Calculated properties

Compound	Symmetry	Functional	Result
Cu3Au7	C2/m	r2SCAN, with independent particles	film's extinction coefficient k at 193 nm 1.38; film's refractive index n at 193 nm 1.50
ZrTa2N4	Cmcm	r²SCAN	volume 11 Å³/atom
BaTaO3	Pm-3m	r²SCAN	root-mean-square Fermi velocity 7.36 10⁵ m/s; plasma frequency along a 4.89 eV; plasma frequency along b 4.89 eV; plasma frequency along c 4.89 eV
Pd21Ge8	I41/a	r2SCAN+rVV10	magnetic moment 0.0 μB/atom